Within SevenNet-0 (machine-learned potential), a Mo substitutional on Mn (Mo_{Mn}) in MnIr₃ [P6̄m2, hexagonal] (1 of 9 replaced) is found to have a substitution energy of 0.32 eV.